DFT results

Formula & Theory & Total energy change from the initial state [eV] \\
\hline
Si: silicon with 3 N and 1 Si added, in charge state +1, structure c219aa & PBEsol & -0.37 \\